Q: What does r2SCAN meta-GGA give for MnNi2PdN [P4/mmm, #123]?
A: The imaginary dielectric function ε_2 (interband only) at 3 eV is 12 and the imaginary dielectric function ε_2 (interband only) at 5 eV is 8.1.

Task: estimate the r2SCAN meta-GGA result for LaYPt2Ga2 [P-3m1].
Answer: imaginary dielectric function ε_2 (interband only) at 3 eV 11 and imaginary dielectric function ε_2 (interband only) at 5 eV 7.5